We ran DFT (PBE) on rhombohedral CuKNb2O6 [R32] and found that its hole conductivity effective mass (directional harmonic mean) is 3.850 m0.
When trigonal Al5GaN6 [P31m] is calculated with PW91, the hole conductivity effective mass (directional harmonic mean) is 0.647 m0.
When a sheet of Mo3S4SeTe [Cm] (1 layer) is calculated with r²SCAN+D3(BJ) (remark: doubtful), the hole conductivity effective mass (directional harmonic mean) is 0.618 m0.
We ran vdW-DF2 on a nanosheet of orthorhombic GeTe4Zr [Cmc21] (1-layer slab) and found that its hole conductivity effective mass (directional harmonic mean) is 0.188 m0.
We ran PBE+D3(BJ) on hexagonal ordered In0.5Ga0.5Se [P63mc] and found that its hole conductivity effective mass (directional harmonic mean) is 0.144 m0, its isotropic shear modulus μ (Hill approximation) is 16.55 GPa, its polycrystalline Young's modulus (Hill) is 41.74 GPa, its c11 is 75.44 GPa and its c12 is 22.47 GPa.
We ran DFT (PBE) on cubic ordered Rb0.5K0.5ZnF3 [Fm-3m] (remark: doubtful) and found that its hole conductivity effective mass (directional harmonic mean) is 1.155 m0.
When trigonal CdMg2O6Zn3 [P31m] is calculated with r²SCAN+D3(BJ)-ATM (remark: doubtful), the hole conductivity effective mass (directional harmonic mean) is 0.773 m0.
We ran r2SCAN meta-GGA on monoclinic Al4GaInN6 [Cm] (remark: doubtful) and found that its hole conductivity effective mass (directional harmonic mean) is 0.919 m0.